Compound & System & Functional & Remark & EB(Hf 4f7/2) (adsorbate-free surface E_vac = 0, calibrated to one experimental line) [eV] \\
\hline
fluorinated monoclinic HfO2(-111), with 18.3 F per nm² & surface Hf atom (bonded to 3 O and 4 F, and to S of the adsorbate; 2.1 Å below the adsorbate-free surface's top heavy atom) beside intact adsorbed MeSH, coverage 0.76 per nm² & PBEsol ΔSCF on r²SCAN+rVV10 geometries & its lab check passed, but had no case like this; the surface is metastable, as it has a lower form; its calibration, in a metal, may not carry over; a bond of the surface opens; less sure for a transition metal in a compound & 24.14 \\